tetragonal MgHgS2 (I-42d); HSE06; unit-cell parameter a 5.771 Å; lattice constant c 11.64 Å; volumetric mass density 4.951 g cm⁻³; mean NN distance 2.478 Å; average distance d_avg from Hg to the 4 nearest atoms 2.567 Å